Simulation summary

Compound & Space group & System & Functional & Remark & Result & experimental value \\
\hline
AgAuS2 & C2/m, #12 & +1.5% biaxial strain in the (010) plane & r2SCAN+D3(BJ) & - & volume 20 Å³/atom & - \\
MnCo2Si & Fm-3m & on the lattice of MnRh2Si & PBEsol & - & calculated band gap 0.0 eV & unstrained MnCo2Si (full-Heusler, Fm-3m): band gap 0 eV (metallic, no gap) \\
CaCu3O4 & Pm-3n & - & PBEsol+DMFT & - & calculated band gap 2.0 eV & - \\
CrF6Pb & I4/m, #87 & - & HSE06 & - & largest spin moment on one atom 1.753 μB & - \\
Na2PS4Tl & I-42m, #121 & - & r2SCAN & doubtful & hole mass (harmonic mean over directions) 0.777 m_e & - \\
Ta2Se3 & P21/m & +3% biaxial strain in the (001) plane & HSE06 & - & calculated band gap 0.0 eV & - \\
CaIrLaZn & Amm2, #38 & - & r2SCAN+SOC & doubtful: it includes the strain energy of another functional's geometry & energy of formation -0.5 eV/atom & - \\
C5H12O4 & I-4, #82 & at 8 GPa & PBEsol+D3(BJ) & - & calculated smallest direct gap 5.428 eV & - \\